DFT results

Calculations on an extra Re atom in amorphous Ti38B25N37 (relaxed from the largest voids, mean over sites) with r2SCAN (remark: a learned potential made the glass) yield a Q_B(Re) at the TS of the lowest-E_a hop of 0.20 e, an atomic volume of Re from Bader analysis, saddle point of the easiest hop of 18.0 Å³, a Re magnetic moment at the saddle point of the easiest hop of 0.1 Bohr magnetons and a distance between Re and the closest neighboring atom at the saddle point of the lowest-barrier jump of 1.99 angstrom.
Calculations on Re diffusing by the vacancy mechanism in cubic Ir-Al compound IrAl (space group Pm-3m) (substituting for Ir, as a complex with a vacant Ir site) with r2SCAN yield a QTAIM charge of Re in the ground-state configuration of -2.42 e, a local magnetic moment on Re in the most stable configuration of 0 Bohr magnetons, a ΔV_rel (ground state) of -5.2 Å³, a nearest rhenium-aluminum separation in the lowest-energy state of 2.56 angstrom and a nearest rhenium-iridium separation in the lowest-energy state of 3.03 angstrom.
Calculations on Re diffusing by the vacancy mechanism in hexagonal niobium nitride (space group P-6m2) (substituting for Nb, as a complex with a vacant Nb site) with r2SCAN yield a QTAIM charge of Re in the ground-state configuration of 1.13 e, a local magnetic moment on Re in the most stable configuration of 0 Bohr magnetons, a ΔV_rel (ground state) of -7.2 Å³ and a nearest rhenium-nitrogen separation in the lowest-energy state of 2.18 angstrom.
With r2SCAN, we obtain for Re incorporated on the Ni sublattice (Re_Ni) in cubic nickel disilicide (space group Fm-3m) a net Bader charge of rhenium of -1.17 e, a μ(Re) of 0 Bohr magnetons and a d_min(Re-Si) of 2.41 angstrom.